Formula & System & Method & Remark & Result \\
\hline
Pbcn HfO2 doped with Ca at a cation-site fraction of 3.12%, with O-site vacancy fractions of 1.56% compensating and 3.12% uncompensated & stress-free, one quasi-random Hf31CaO61 cell & r2SCAN+rVV10 & not checked against measurements & computed band gap (counting any defect levels) 1.25 eV \\
silicon-doped Hf0.25Zr0.75O2 in the polar Pca2_1 phase, Si on 3.12% of cation sites & stress-free, one quasi-random Zr24Hf7SiO64 cell, uniform polarization reversal with oxygen crossing the cation planes, through Pbcm & HSE06 on r2SCAN+rVV10 geometries & - & computed band gap (at the transition state) 5.38 eV \\
La-substituted polar orthorhombic HfO2 with La on 12.5% of cation sites and 3.12% of the O sites vacant to compensate it & (111) film at 0% biaxial strain, one quasi-random Hf28La4O62 cell & r²SCAN & not checked against measurements & computed band gap (counting any defect levels) 4.52 eV \\
monoclinic-phase ZrO2 (P21/c) with 3.12% of anion sites occupied by N and 3.12% by F & stress-free, Zr32O60N2F2 cell & HSE06 on r2SCAN+rVV10 geometries & not checked against measurements & computed band gap (counting any defect levels) 4.91 eV \\
wurtzite-type Zn0.67Mg0.33O containing Ga at 8.33% of cation sites and charge-balancing cation vacancies at 4.17% of cation sites & stress-free, one quasi-random Zn26Mg16Ga4O48 cell & r2SCAN+rVV10 & the same calculation in HSE06 missed its lab check & computed band gap (counting any defect levels) 1.56 eV \\
PtSSe (S/Pt/Se, bottom to top) atop monolayer ZrS2, AbC AcB stacking & sites lettered from the bottom, anions in capitals, strained to a common lattice & HSE06 on r2SCAN+rVV10 geometries & not checked against measurements & computed band gap 1.54 eV \\
Li-Ti co-doped wurtzite AlN with 2.08% Li and 4.17% Ti on the cation sites & stress-free, one quasi-random Al45Ti2LiN48 cell, lowest unconstrained path found for polarization reversal in 48 formula units & HSE06 on r2SCAN+rVV10 geometries & - & computed band gap (at the transition state) 3.61 eV \\
(Zn, Zr) co-doped layered hexagonal GaN with 8.33% Zn and 8.33% Zr on the cation sites, layers held flat & clamped to the wurtzite phase's (0001) plane at +2% biaxial strain, one quasi-random Ga40Zn4Zr4N48 cell & HSE06 on r2SCAN+rVV10 geometries & this method missed its lab check & computed band gap (counting any defect levels) 2.60 eV \\
layered hexagonal (held flat) AlN with Mg on 8.33% of the cation sites and Ge on 8.33% of the cation sites & stress-free, one quasi-random Al40Mg4Ge4N48 cell & HSE06 on r2SCAN+rVV10 geometries & this method missed its lab check & computed band gap (counting any defect levels) 3.72 eV \\
erbium-doped Hf0.5Zr0.5O2, antipolar orthorhombic phase (Pbca), 6.25% of cation sites doped, 1.56% of oxygen sites vacant as compensation & clamped to the polar phase's (111) plane at 0% biaxial strain, in its own lowest orientation, one quasi-random Hf15Zr15Er2O63 cell & r²SCAN & not checked against measurements; 4f levels left out & computed band gap (counting any defect levels) 4.02 eV \\
perovskite SrHfO3 supercell of 8 formula units with 1 Sr replaced by Bi and another 1 by Na & lowest arrangement found, stress-free, space group P1 & HSE06 on r2SCAN+rVV10 geometries & not checked against measurements; functionals give different space groups & computed band gap 5.38 eV \\
α-In2Se3-type monolayer of Al2SeTe2 (Te-Al-Se-Al-Te from the bottom) & relaxed from a polar start, fourfold metal below and sixfold above & HSE06 on r2SCAN+rVV10 geometries & not checked against measurements & computed band gap 1.74 eV \\
RP-structured Ca4Ti3O10 & (001) film at 0% biaxial strain, space group P21/c & DD-PBE0 on r2SCAN+rVV10 geometries & not checked against measurements; the Ruddlesden-Popper cell can't hold tilts that may lower it & computed band gap 4.05 eV \\
O-deficient orthorhombic Pca2_1 Hf0.5Zr0.5O2 with uncompensated vacancies on 1.56% of the O sites & (111) film at -2% biaxial strain, one quasi-random Hf16Zr16O63 cell, uniform polarization reversal through the tetragonal structure & HSE06 on r2SCAN+rVV10 geometries & - & computed band gap (at the transition state) 2.35 eV \\
lanthanum and vanadium co-doped ZrO2, monoclinic P21/c polymorph, 3.12% and 3.12% of cation sites respectively & stress-free, one quasi-random Zr30LaVO64 cell & DFT-LDA & not checked against measurements & computed band gap (counting any defect levels) 1.68 eV \\
lanthanum and molybdenum co-doped ZrO2, monoclinic P21/c polymorph, 12.5% and 6.25% of cation sites respectively & stress-free, one quasi-random Zr26La4Mo2O64 cell & HSE06 on r2SCAN+rVV10 geometries & not checked against measurements; the monoclinic phase is strongly distorted & computed band gap (counting any defect levels) 3.34 eV \\